Computed values

Q: What does ωB97M-V/SMD//B3LYP-D4 give for the rupture of the Si–N linkage of SiF$_{3}$–NHSiH$_{3}$ (a molecular model of silicon nitride) on reaction with the F⁻ ion in water (6 extra explicit H2O, [etchant] = 1 M, associative pathway) (remark: this method missed its lab check)?
A: The electronic energy of the third intermediate relative to the separated reactants (adduct) is -80.4 kJ/mol, the electronic energy of the fourth transition state relative to the separated reactants (2 H transfers) is -76.4 kJ/mol, the electronic energy of the fourth intermediate relative to the separated reactants (adduct) is -136.8 kJ/mol, the electronic energy of the fifth transition state relative to the separated reactants (Si-N breaks) is -102.8 kJ/mol and the electronic energy of the product complex relative to the separated reactants is -113.5 kJ/mol.

Q: What does ωB97M-V/SMD//B3LYP-D4 give for neutral Si–O bond hydrolysis in Si(OH)$_{3}$–OSi(OH)$_{3}$ (SiO$_{2}$ cluster model) in water (associative route in pure H₂O, 6 explicit waters in addition to the reactants) (remark: this method missed its lab check)?
A: The electronic energy of the third intermediate relative to the separated reactants (adduct) is -16.4 kJ/mol, the electronic energy of the fourth transition state relative to the separated reactants (Si-O breaks) is -13.0 kJ/mol and the electronic energy of the product complex relative to the separated reactants is -57.0 kJ/mol.